First-principles data

We ran LDA on the (010) surface of Bi2Sb2Te5Se in Cm (6.4 Å film) and found that its EA is 4.54 eV.
We ran PBE on a sheet of 2H-WTe2 in P63/mmc (1 layer) and found that its EA is 3.48 eV.